{"compound": "orthorhombic S2Se2TaTl3", "space_group": "Fmm2, #42", "method": "HSE06", "calculated band gap E_g [eV]": 2.6}